Simulation summary

monoclinic hafnium oxide in P2₁/c, #14, Pb(Hf), charge +1, spin 1/2, about C1 symmetry, nucleus: O with 2 Hf at 2.14 to 2.17 Å and 1 Pb at 2.35 Å, with the most spin; DFT-HSE06; net p spin on the atom (in its PAW sphere): 0.642 electrons